First-principles data

According to DFT-r2SCAN, the Σ59 (7-13)[11-2] symmetric tilt grain boundary in fcc Al has a shortest Al-Al distance of 2.52 Å. According to DFT-r2SCAN, the Σ3 (112)[1-10] symmetric tilt grain boundary in CsCl-type RhAl has a shortest Al-Al distance of 2.68 Å, a shortest Al-Rh distance of 2.50 Å and a shortest Rh-Rh distance of 2.75 Å.